First-principles data

Within r2SCAN+rVV10, Sr2ZnN2(001) (I4/mmm) on BaO2(001) (I4/mmm) is found to have a W_sep of 1.16 J/m², a minimum interfacial distance of 2.36 Å and an interfacial dipole of -1.01 eV. MnTiO3(01-12) (R-3) on ZnO(11-20) (P63mc) was studied in r2SCAN+rVV10, where its W_sep equals 2.14 J/m², its minimum interfacial distance equals 1.96 Å and its interfacial dipole equals -0.15 eV.